Simulation summary

Calculations on the gas-phase ion-pair formation e⁻ + Ru(C4H6) → Ru⁻ + 1,3-C4H6⁺ + e⁻ (ligand: butadiene) with PBE0-D3(BJ)//ωB97X-D3(BJ) (remark: not checked against measurements; an atom's spin-orbit lowering may be too small) yield a reaction threshold energy from thermochemistry at 0 K of 10.17 eV. Calculations on the gas-phase dissociative ionization e⁻ + BMe3(OH2) → BMe3⁺ + H2O + 2 e⁻ with PBE0-D3(BJ)//ωB97X-D3(BJ) (remark: not checked against measurements) yield a reaction threshold energy from thermochemistry at 0 K of 9.65 eV. With B2GP-PLYP-D3(BJ)//ωB97X-D3(BJ), we obtain for the gas-phase dissociative ionization e⁻ + SiCpCl2 → SiCpCl + Cl⁺ + 2 e⁻ (remark: not checked against measurements) a reaction threshold energy from thermochemistry at 0 K of 15.42 eV. With r2SCAN-D4//ωB97X-D3(BJ), we obtain for the loss of O⁻ from MoOBr3 on gas-phase electron attachment to leave neutral MoBr3 (remark: not checked against measurements) a reaction threshold energy from thermochemistry at 0 K of 4.85 eV. Calculations on the gas-phase dissociative ionization e⁻ + BCl2(OEt) → BCl(OEt)⁺ + Cl + 2 e⁻ with ωB97M-V//ωB97X-D3(BJ) (remark: not checked against measurements) yield a reaction threshold energy from thermochemistry at 0 K of 11.51 eV. With ωB97M-V//ωB97X-D3(BJ), we obtain for the gas-phase dissociative ionization e⁻ + TaCl4(acac) → TaCl3(acac)⁺ + Cl + 2 e⁻ (acac: acetylacetonato) (remark: not checked against measurements) a reaction threshold energy from thermochemistry at 0 K of 10.00 eV. With PBE0-D3(BJ)//ωB97X-D3(BJ), we obtain for the reaction WHF2(g) + e⁻ → WHF⁺(g) + F⁻(g) + e⁻ (remark: not checked against measurements; a ground state's spin is unsure) a reaction threshold energy from thermochemistry at 0 K of 10.88 eV. With PBE0-D3(BJ)//ωB97X-D3(BJ), we obtain for the gas-phase DEA reaction CF3CHF + e⁻ → CF3CH⁻ + F (parent molecule: 1,2,2,2-tetrafluoroethyl radical) (remark: not checked against measurements) a reaction threshold energy from thermochemistry at 0 K of 3.27 eV.